Calculated properties

## Y2In3SbTe6 (space group Cm)
DFT (LDA) results
remark: doubtful: it includes the strain energy of another functional's geometry
InYTe2–InSbTe2 mixing energy (R3m endmembers as reference): 10.93 meV/atom